Calculated properties

When YInV2O8 [I-4] is calculated with TASK, the computed band gap is 2.89 eV.

When TbAgTe2 [P-421m] is calculated with DFT-HSE06, the computed band gap is 1.58 eV.

When Cu2ZnGeTe4 [I-4] is calculated with DFT-r2SCAN (remark: doubtful: the gap is so narrow that the bands may be crossed or inverted), the computed band gap is 0.04 eV.

We ran DSH on orthorhombic ZnSiN2 [Pna21] (applied [001]–[100] shear of +5.4%) (remark: doubtful: differences from other cells or methods may come from unequal k-meshes, smearings or other settings) and found that its computed band gap is 5.48 eV.